DFT results

- non-polar orthorhombic (Pbcn) HfO2 with Y on 12.5% of the cation sites and Ta on 12.5% of the cation sites, stress-free, one quasi-random Hf24Y4Ta4O64 cell: PBEsol (remark: not checked against measurements) energy relative to the polar o-phase (Pca2_1) 45.0 meV per formula unit
- gaseous InCl(NEtMe), name: chloro(ethylmethylamido)indium: CCSD(T)//ωB97X-D3(BJ) (remark: not checked against measurements; the ion is at best metastable) adiabatic ionisation energy to the rearranged cation 6.95 eV
- Zr-doped o-HfO₂ (Pca2₁) at 50% of the cation sites, with the dopants layered in successive adjacent cation planes perpendicular to a, stress-free, Hf16Zr16O64 cell: HSE06 (remark: not checked against measurements) arithmetic mean of the Voigt and Reuss bulk moduli 216 GPa, modulus of rigidity (Hill average) 115 GPa
- ScGe (scandium monogermanide) (Cmcm): RPBE + Boltzmann transport (remark: the same calculation in r2SCAN missed its lab check) ρph along the a axis at 673 K 155 micro-ohm cm, phonon-limited electrical resistivity along b at 673 K 85.1 micro-ohm cm, ρph along the c axis at 673 K 28.3 micro-ohm cm, direction-averaged phonon-limited resistivity at 673 K 56.0 micro-ohm cm
- single-layer MoS₂ with 1.4 adsorbed H atoms per nm², 1.40 nm² cell: r²SCAN+rVV10 (remark: from a provisional projection) mean H-S ICOHP for added H bonded to 1 S -6.06 eV, average H–S ICOBI of added H atoms coordinated to 1 S 0.75
- Ti in place of one Si atom in the top plane of the Ru/Si-terminated CsCl-type RuSi(110) surface: r²SCAN+rVV10 on rescaled rev-vdW-DF2 geometries (remark: the same calculation in rev-vdW-DF2 missed its lab check on pure metals) substitution energy E_sub (Ti on the Si site, elemental solid reference states) -0.49 eV, segregation energy relative to the equivalent site 4.2 Å below the surface (negative if this site is favored) 0.60 eV
- gaseous bis(tert-butylimido)bis(dimethylamido)tungsten (W(NtBu)2(NMe2)2), C atom (bonded to 3 H and N; one of 4 alike), isolated molecule: r²SCAN ΔSCF on r²SCAN+rVV10 geometries (remark: its lab check passed, but lacked some of these elements) carbon 1s ionisation energy referred to the vacuum level and calibrated against one measured line 290.86 eV, C 1s chemical shift referenced to the carbon atom bonded to 4 H in the free CH₄ molecule 0.02 eV, initial-state component of the C 1s binding energy shift with respect to C coordinated by 4 H atoms in gaseous CH₄ 1.01 eV, C 1s final-state shift (screening part only) vs. C bonded to 4 H in CH₄(g) -0.99 eV
- CH₃CHCHN(CH₃)CH₃ on the Ni/Si-terminated (111) surface of NiSi: optB88-vdW//rev-vdW-DF2 (remark: the same calculation in rev-vdW-DF2 missed its lab check on binding energies) harmonic-oscillator adsorption free energy at 10 Pa, 200 °C -0.47 eV, harmonic-oscillator adsorption free energy at 10 Pa, 300 °C -0.14 eV, harmonic-oscillator adsorption free energy at 10 Pa, 400 °C 0.17 eV
- atomic fluorine adsorbed on the clean (110) facet of W, coverage 0.88 per nm²: RPA@PBEsol//r²SCAN+rVV10 (remark: not checked against measurements) energy of adsorption, negative when adsorption is favorable -4.23 eV
- a Si dangling bond (backed by three Si) near the interface of Si2N2O on Si(001), 1.0 Å into the Si from interface 2, total charge 0, reaction: Si-H + H′2 → Si-H′ + HH′: HSE06 + transition-state theory with a kT/h prefactor (remark: one path at one site in one model; this method missed its lab check) log10 kf (kf in s⁻¹, ZPE-corrected) at 125 °C -10.8, log10 kf (kf in s⁻¹, ZPE-corrected) at 400 °C -0.9, log10 kr (s⁻¹, ZPE-corrected, T = 125 °C) -10.8, log10 kr (s⁻¹, ZPE-corrected, T = 400 °C) -0.9
- one lithium atom on free-standing monolayer 1H-MoSe₂ with a vacancy of one molybdenum and three of its selenium neighbours (cut from the upper face): r²SCAN+rVV10 (remark: this method missed its lab check) adsorption energy at the most stable site, relative to the isolated atom (positive = bound) 2.75 eV, ETS (through-sheet penetration, free atom = 0) -2.49 eV, most favourable site energy per Li atom relative to bulk Li -1.13 eV, formation energy of the pass-through transition state, referenced to bulk Li -0.87 eV, ΔE at the most stable site, relative to an adatom on the defect-free sheet -1.15 eV, transition-state energy of through-layer migration, adatom on the pristine layer as reference -0.89 eV
- chd adsorbed on Ir(211), chd: 1,3-cyclohexadiene: detailed balance with unit sticking on rev-vdW-DF2 (remark: this method missed its lab check on binding energies) log10 of the desorption rate constant in s⁻¹ at 200 °C -17.6, log10 of the desorption rate constant in s⁻¹ at 300 °C -11.4, log10 of the desorption rate constant in s⁻¹ at 400 °C -7.0